DFT results

Task: estimate the r2SCAN+rVV10 result for MoO2Cl2 adsorbed on a full inhibitor layer of tris(dimethylamino)(methyl)silane (bound by SiMe(NMe2)3 + H* → SiC5H15N2* + C2H7N; 1.4 per nm²) on non-crystalline SiO2 with 4.1 surface OH groups per square nanometer (1.45 nm² periodic slab model) (remark: one patch of a glass that a learned potential made; the slab has a lower form).
Answer: shortest distance from the molecule's Mo to the surface's O 2.50 Å, height of the precursor Mo atom above the topmost heavy atom of the undisturbed layer -1.5 Å and net Bader charge of the adsorbed molecule -0.06 e